## 4H-SiC, V_{C}-V_{Si} complex, 4H polytype, charge -3, spin 1/2, on the hexagonal site of C and the quasi-cubic site of Si, about Cs symmetry, nucleus: C with 4 Si at 1.87 to 1.90 Å, 4.82 Å from the atom with the most spin, mean of 2 alike
DD-PBE0 on HSE06 geometries results
isotropic ¹³C hyperfine coupling constant: 28.0 MHz
¹³C anisotropic hyperfine parameter b (A∥ = a + 2b): 3.01 MHz
site spin magnetisation (Voronoi-cell integration): 0.035 electrons